Computed values

gallium(III) nitride, point defect Ru_Ga, lowest formation energy configuration for each q; HSE (remark: not checked against measurements); variation in defect formation energy with Fermi level at the top of the valence band, charge state +1, isotropic volume change of -1.5% 50 meV; variation in defect formation energy with Fermi level at the top of the valence band, charge state +1, isotropic volume change of +1.5% -47 meV; E_form(ε_biax = -2%) − E_form(ε_biax = 0), (001) plane, q = +1, E_F = E_V 189 meV; E_form(ε_biax = +2%) − E_form(ε_biax = 0), (001) plane, q = +1, E_F = E_V -47 meV; strain-induced shift in formation energy for the lowest-energy defect orientation, uniaxial stress along [100], -1% strain, q = +1, E_F = E_VBM 69 meV; strain-induced shift in formation energy for the lowest-energy defect orientation, uniaxial stress along [100], +1% strain, q = +1, E_F = E_VBM 4 meV
3C-SiC (F-43m), Al on Si's site, in its lowest form at each charge; HSE (remark: not checked against measurements); variation in defect formation energy with Fermi level at the top of the valence band, charge state -1, isotropic volume change of -1.5% 83 meV; variation in defect formation energy with Fermi level at the top of the valence band, charge state -1, isotropic volume change of +1.5% -83 meV; change in defect formation energy at -2% biaxial strain in the (001) plane, most favorable orientation, charge state -1, Fermi level at the VBM 52 meV; change in defect formation energy at +2% biaxial strain in the (001) plane, most favorable orientation, charge state -1, Fermi level at the VBM -305 meV; strain-induced shift in formation energy for the lowest-energy defect orientation, uniaxial stress along [110], -1% strain, q = -1, E_F = E_VBM -32 meV; strain-induced shift in formation energy for the lowest-energy defect orientation, uniaxial stress along [110], +1% strain, q = -1, E_F = E_VBM -80 meV
zinc-blende SiGe, point defect Ir_Si, ordered alloy, ground-state structure in each charge state; HSE (remark: not checked against measurements); ΔE_f (q = 0) at a hydrostatic volume change ΔV/V_0 = -1.5% -3 meV; ΔE_f (q = 0) at a hydrostatic volume change ΔV/V_0 = +1.5% 4 meV; change in defect formation energy at -2% biaxial strain in the (001) plane, most favorable orientation, charge state 0 -145 meV; change in defect formation energy at +2% biaxial strain in the (001) plane, most favorable orientation, charge state 0 -77 meV; E_form(ε = -1%) − E_form(ε = 0), uniaxial σ ∥ [110], q = 0, lowest-energy orientation -27 meV; E_form(ε = +1%) − E_form(ε = 0), uniaxial σ ∥ [110], q = 0, lowest-energy orientation -59 meV
aluminum nitride, point defect Sn_Al, lowest formation energy configuration for each q; HSE (remark: not checked against measurements); variation in defect formation energy with Fermi level at the top of the valence band, charge state -1, isotropic volume change of -1.5% 283 meV; variation in defect formation energy with Fermi level at the top of the valence band, charge state -1, isotropic volume change of +1.5% -280 meV; E_form(ε_biax = -2%) − E_form(ε_biax = 0), (001) plane, q = -1, E_F = E_V 519 meV; E_form(ε_biax = +2%) − E_form(ε_biax = 0), (001) plane, q = -1, E_F = E_V -570 meV; change in defect formation energy at -1% strain under uniaxial stress along [100], charge state -1, Fermi level at the VBM 96 meV; change in defect formation energy at +1% strain under uniaxial stress along [100], charge state -1, Fermi level at the VBM -102 meV
monoclinic IGZO (P2/m, #10), W_In–O_i pair, cation-ordered structure, lowest-energy configuration for each charge state; HSE (remark: not checked against measurements); variation in defect formation energy with Fermi level at the top of the valence band, charge state +1, isotropic volume change of -1.5% 149 meV; variation in defect formation energy with Fermi level at the top of the valence band, charge state +1, isotropic volume change of +1.5% -162 meV; E_form(ε_biax = -2%) − E_form(ε_biax = 0), (001) plane, q = +1, E_F = E_V -83 meV; E_form(ε_biax = +2%) − E_form(ε_biax = 0), (001) plane, q = +1, E_F = E_V 140 meV; change in defect formation energy at -1% strain under uniaxial stress along [100], charge state +1, Fermi level at the VBM 56 meV; change in defect formation energy at +1% strain under uniaxial stress along [100], charge state +1, Fermi level at the VBM -56 meV
hafnon (hafnium orthosilicate), F_O–Va_Hf pair, lowest formation energy configuration for each q; HSE (remark: not checked against measurements); variation in defect formation energy with Fermi level at the top of the valence band, charge state -3, isotropic volume change of -1.5% 200 meV; variation in defect formation energy with Fermi level at the top of the valence band, charge state -3, isotropic volume change of +1.5% -245 meV; E_form(ε_biax = -2%) − E_form(ε_biax = 0), (001) plane, q = -3, E_F = E_V 110 meV; E_form(ε_biax = +2%) − E_form(ε_biax = 0), (001) plane, q = -3, E_F = E_V -384 meV; strain-induced shift in formation energy for the lowest-energy defect orientation, uniaxial stress along [100], -1% strain, q = -3, E_F = E_VBM 32 meV; strain-induced shift in formation energy for the lowest-energy defect orientation, uniaxial stress along [100], +1% strain, q = -3, E_F = E_VBM -88 meV
ferroelectric orthorhombic hafnia, Si_Hf–H_i pair, lowest formation energy configuration for each q; HSE (remark: not checked against measurements); variation in defect formation energy with Fermi level at the top of the valence band, charge state -1, isotropic volume change of -1.5% 156 meV; variation in defect formation energy with Fermi level at the top of the valence band, charge state -1, isotropic volume change of +1.5% -155 meV; E_form(ε_biax = -2%) − E_form(ε_biax = 0), (001) plane, q = -1, E_F = E_V 268 meV; E_form(ε_biax = +2%) − E_form(ε_biax = 0), (001) plane, q = -1, E_F = E_V -373 meV; change in defect formation energy at -1% strain under uniaxial stress along [100], charge state -1, Fermi level at the VBM 30 meV; change in defect formation energy at +1% strain under uniaxial stress along [100], charge state -1, Fermi level at the VBM -35 meV
hcp Ru (P63/mmc), Hf on Ru's site; GGA-PBEsol (remark: this method missed its lab check); hydrostatic strain-induced shift in formation energy at ΔV/V = -1.5% 196 meV; hydrostatic strain-induced shift in formation energy at ΔV/V = +1.5% -193 meV; strain-induced change in formation energy, (001) biaxial strain of -2% 310 meV; strain-induced change in formation energy, (001) biaxial strain of +2% -296 meV; strain-induced shift in formation energy, uniaxial stress along [100], ε = -1% 54 meV; strain-induced shift in formation energy, uniaxial stress along [100], ε = +1% -56 meV
gallium(III) phosphide, N_P–H_i pair, lowest formation energy configuration for each q; HSE (remark: not checked against measurements); ΔE_f (q = 0) at a hydrostatic volume change ΔV/V_0 = -1.5% -56 meV; ΔE_f (q = 0) at a hydrostatic volume change ΔV/V_0 = +1.5% 52 meV; change in defect formation energy at -2% biaxial strain in the (001) plane, most favorable orientation, charge state 0 -106 meV; change in defect formation energy at +2% biaxial strain in the (001) plane, most favorable orientation, charge state 0 64 meV; E_form(ε = -1%) − E_form(ε = 0), uniaxial σ ∥ [110], q = 0, lowest-energy orientation -70 meV; E_form(ε = +1%) − E_form(ε = 0), uniaxial σ ∥ [110], q = 0, lowest-energy orientation -32 meV
zircon (ZrSiO4), point defect Va_O, lowest formation energy configuration for each q; HSE (remark: not checked against measurements); variation in defect formation energy with Fermi level at the top of the valence band, charge state +2, isotropic volume change of -1.5% 44 meV; variation in defect formation energy with Fermi level at the top of the valence band, charge state +2, isotropic volume change of +1.5% -55 meV; E_form(ε_biax = -2%) − E_form(ε_biax = 0), (001) plane, q = +2, E_F = E_V 58 meV; E_form(ε_biax = +2%) − E_form(ε_biax = 0), (001) plane, q = +2, E_F = E_V -90 meV; strain-induced shift in formation energy for the lowest-energy defect orientation, uniaxial stress along [100], -1% strain, q = +2, E_F = E_VBM -67 meV; strain-induced shift in formation energy for the lowest-energy defect orientation, uniaxial stress along [100], +1% strain, q = +2, E_F = E_VBM -114 meV
silicon, N_i–O_i pair, lowest formation energy configuration for each q; HSE; variation in defect formation energy with Fermi level at the top of the valence band, charge state -1, isotropic volume change of -1.5% 110 meV; variation in defect formation energy with Fermi level at the top of the valence band, charge state -1, isotropic volume change of +1.5% -109 meV; strain-induced shift in formation energy for the lowest-energy defect orientation, uniaxial stress along [110], -1% strain, q = -1, E_F = E_VBM -144 meV; strain-induced shift in formation energy for the lowest-energy defect orientation, uniaxial stress along [110], +1% strain, q = -1, E_F = E_VBM -188 meV
β-gallium(III) oxide (C2/m, #12), point defect Pd_Ga, lowest formation energy configuration for each q; HSE (remark: the supercell may bias an open shell's anisotropy; not checked against measurements); ΔE_f (q = 0) at a hydrostatic volume change ΔV/V_0 = -1.5% 73 meV; ΔE_f (q = 0) at a hydrostatic volume change ΔV/V_0 = +1.5% -71 meV; ΔE_form (-2% biaxial strain, (001) plane, q = 0) 141 meV; ΔE_form (+2% biaxial strain, (001) plane, q = 0) -151 meV; formation energy relative to the unstrained crystal at -1% strain under [100] uniaxial stress, defect charge 0 -7 meV; formation energy relative to the unstrained crystal at +1% strain under [100] uniaxial stress, defect charge 0 6 meV
L12 scandium trialuminide, point defect Ge_Al; GGA-PBEsol (remark: not checked against measurements); hydrostatic strain-induced shift in formation energy at ΔV/V = -1.5% -8 meV; hydrostatic strain-induced shift in formation energy at ΔV/V = +1.5% 6 meV; change in defect formation energy at -2% biaxial strain in the (001) plane, most favorable orientation -54 meV; change in defect formation energy at +2% biaxial strain in the (001) plane, most favorable orientation -14 meV; formation energy at -1% strain under [100] uniaxial stress relative to the unstrained crystal, energetically most favourable orientation -10 meV; formation energy at +1% strain under [100] uniaxial stress relative to the unstrained crystal, energetically most favourable orientation -11 meV
zinc-blende ZnS, point defect Cu_Zn, lowest formation energy configuration for each q; HSE (remark: not checked against measurements); variation in defect formation energy with Fermi level at the top of the valence band, charge state -1, isotropic volume change of -1.5% -30 meV; variation in defect formation energy with Fermi level at the top of the valence band, charge state -1, isotropic volume change of +1.5% 26 meV; change in defect formation energy at -2% biaxial strain in the (001) plane, most favorable orientation, charge state -1, Fermi level at the VBM -93 meV; change in defect formation energy at +2% biaxial strain in the (001) plane, most favorable orientation, charge state -1, Fermi level at the VBM -67 meV; strain-induced shift in formation energy for the lowest-energy defect orientation, uniaxial stress along [110], -1% strain, q = -1, E_F = E_VBM -50 meV; strain-induced shift in formation energy for the lowest-energy defect orientation, uniaxial stress along [110], +1% strain, q = -1, E_F = E_VBM -18 meV
A-type lanthana, Al_La–Va_La pair, lowest formation energy configuration for each q; HSE (remark: not checked against measurements); variation in defect formation energy with Fermi level at the top of the valence band, charge state -3, isotropic volume change of -1.5% -36 meV; variation in defect formation energy with Fermi level at the top of the valence band, charge state -3, isotropic volume change of +1.5% -7 meV; E_form(ε_biax = -2%) − E_form(ε_biax = 0), (001) plane, q = -3, E_F = E_V -589 meV; E_form(ε_biax = +2%) − E_form(ε_biax = 0), (001) plane, q = -3, E_F = E_V -66 meV; strain-induced shift in formation energy for the lowest-energy defect orientation, uniaxial stress along [100], -1% strain, q = -3, E_F = E_VBM -141 meV; strain-induced shift in formation energy for the lowest-energy defect orientation, uniaxial stress along [100], +1% strain, q = -3, E_F = E_VBM -51 meV
alpha-calcium fluoride, point defect Va_Ca, lowest formation energy configuration for each q; HSE (remark: not checked against measurements); variation in defect formation energy with Fermi level at the top of the valence band, charge state -2, isotropic volume change of -1.5% 138 meV; variation in defect formation energy with Fermi level at the top of the valence band, charge state -2, isotropic volume change of +1.5% -147 meV; change in defect formation energy at -2% biaxial strain in the (001) plane, most favorable orientation, charge state -2, Fermi level at the VBM 120 meV; change in defect formation energy at +2% biaxial strain in the (001) plane, most favorable orientation, charge state -2, Fermi level at the VBM -546 meV; strain-induced shift in formation energy for the lowest-energy defect orientation, uniaxial stress along [110], -1% strain, q = -2, E_F = E_VBM 18 meV; strain-induced shift in formation energy for the lowest-energy defect orientation, uniaxial stress along [110], +1% strain, q = -2, E_F = E_VBM -66 meV
baddeleyite (zirconium dioxide), point defect Mn_Zr, lowest formation energy configuration for each q; HSE (remark: the supercell may bias an open shell's anisotropy; not checked against measurements); ΔE_f (q = 0) at a hydrostatic volume change ΔV/V_0 = -1.5% -109 meV; ΔE_f (q = 0) at a hydrostatic volume change ΔV/V_0 = +1.5% 114 meV; ΔE_form (-2% biaxial strain, (001) plane, q = 0) -392 meV; ΔE_form (+2% biaxial strain, (001) plane, q = 0) 318 meV; formation energy relative to the unstrained crystal at -1% strain under [100] uniaxial stress, defect charge 0 -31 meV; formation energy relative to the unstrained crystal at +1% strain under [100] uniaxial stress, defect charge 0 35 meV
c-boron arsenide, point defect H_i, lowest formation energy configuration for each q; HSE (remark: not checked against measurements); ΔE_f (q = 0) at a hydrostatic volume change ΔV/V_0 = -1.5% 119 meV; ΔE_f (q = 0) at a hydrostatic volume change ΔV/V_0 = +1.5% -117 meV; change in defect formation energy at -2% biaxial strain in the (001) plane, most favorable orientation, charge state 0 226 meV; change in defect formation energy at +2% biaxial strain in the (001) plane, most favorable orientation, charge state 0 -251 meV; E_form(ε = -1%) − E_form(ε = 0), uniaxial σ ∥ [110], q = 0, lowest-energy orientation 10 meV; E_form(ε = +1%) − E_form(ε = 0), uniaxial σ ∥ [110], q = 0, lowest-energy orientation -111 meV
diamond (carbon), point defect In_C, lowest formation energy configuration for each q; HSE; variation in defect formation energy with Fermi level at the top of the valence band, charge state +1, isotropic volume change of -1.5% 699 meV; variation in defect formation energy with Fermi level at the top of the valence band, charge state +1, isotropic volume change of +1.5% -683 meV; change in defect formation energy at -2% biaxial strain in the (001) plane, most favorable orientation, charge state +1, Fermi level at the VBM 1639 meV; change in defect formation energy at +2% biaxial strain in the (001) plane, most favorable orientation, charge state +1, Fermi level at the VBM -1444 meV; strain-induced shift in formation energy for the lowest-energy defect orientation, uniaxial stress along [110], -1% strain, q = +1, E_F = E_VBM 409 meV
α-Al2O3 (R-3c), interstitial Cu, in its lowest form at each charge; HSE (remark: the supercell may bias an open shell's anisotropy; not checked against measurements); variation in defect formation energy with Fermi level at the top of the valence band, charge state +3, isotropic volume change of -1.5% 350 meV; variation in defect formation energy with Fermi level at the top of the valence band, charge state +3, isotropic volume change of +1.5% -340 meV; E_form(ε_biax = -2%) − E_form(ε_biax = 0), (001) plane, q = +3, E_F = E_V 561 meV; E_form(ε_biax = +2%) − E_form(ε_biax = 0), (001) plane, q = +3, E_F = E_V 131 meV; strain-induced shift in formation energy for the lowest-energy defect orientation, uniaxial stress along [100], -1% strain, q = +3, E_F = E_VBM 98 meV; strain-induced shift in formation energy for the lowest-energy defect orientation, uniaxial stress along [100], +1% strain, q = +3, E_F = E_VBM 22 meV
C54 TiSi2 (Fddd), S on Si's site; GGA-PBEsol (remark: not checked against measurements); hydrostatic strain-induced shift in formation energy at ΔV/V = -1.5% -22 meV; hydrostatic strain-induced shift in formation energy at ΔV/V = +1.5% 20 meV; strain-induced change in formation energy, (001) biaxial strain of -2% -62 meV; strain-induced change in formation energy, (001) biaxial strain of +2% 15 meV; strain-induced shift in formation energy, uniaxial stress along [100], ε = -1% -11 meV; strain-induced shift in formation energy, uniaxial stress along [100], ε = +1% 7 meV
cubic boron nitride, Va_N–H_i pair, lowest formation energy configuration for each q; HSE (remark: not checked against measurements); variation in defect formation energy with Fermi level at the top of the valence band, charge state +1, isotropic volume change of -1.5% 80 meV; variation in defect formation energy with Fermi level at the top of the valence band, charge state +1, isotropic volume change of +1.5% -87 meV; change in defect formation energy at +2% biaxial strain in the (001) plane, most favorable orientation, charge state +1, Fermi level at the VBM -70 meV; strain-induced shift in formation energy for the lowest-energy defect orientation, uniaxial stress along [110], -1% strain, q = +1, E_F = E_VBM 46 meV; strain-induced shift in formation energy for the lowest-energy defect orientation, uniaxial stress along [110], +1% strain, q = +1, E_F = E_VBM -44 meV
beta-silicon nitride, P_Si–Va_N pair, lowest formation energy configuration for each q; HSE (remark: not checked against measurements); variation in defect formation energy with Fermi level at the top of the valence band, charge state +2, isotropic volume change of -1.5% -54 meV; variation in defect formation energy with Fermi level at the top of the valence band, charge state +2, isotropic volume change of +1.5% 35 meV; E_form(ε_biax = -2%) − E_form(ε_biax = 0), (001) plane, q = +2, E_F = E_V 84 meV; E_form(ε_biax = +2%) − E_form(ε_biax = 0), (001) plane, q = +2, E_F = E_V -244 meV; strain-induced shift in formation energy for the lowest-energy defect orientation, uniaxial stress along [100], -1% strain, q = +2, E_F = E_VBM -72 meV; strain-induced shift in formation energy for the lowest-energy defect orientation, uniaxial stress along [100], +1% strain, q = +2, E_F = E_VBM -83 meV
zinc-blende GaAs (F-43m), Sn on As's site, in its lowest form at each charge; HSE; variation in defect formation energy with Fermi level at the top of the valence band, charge state -1, isotropic volume change of -1.5% 88 meV; variation in defect formation energy with Fermi level at the top of the valence band, charge state -1, isotropic volume change of +1.5% -87 meV; change in defect formation energy at -2% biaxial strain in the (001) plane, most favorable orientation, charge state -1, Fermi level at the VBM 52 meV; change in defect formation energy at +2% biaxial strain in the (001) plane, most favorable orientation, charge state -1, Fermi level at the VBM -274 meV; strain-induced shift in formation energy for the lowest-energy defect orientation, uniaxial stress along [110], -1% strain, q = -1, E_F = E_VBM -26 meV; strain-induced shift in formation energy for the lowest-energy defect orientation, uniaxial stress along [110], +1% strain, q = -1, E_F = E_VBM -67 meV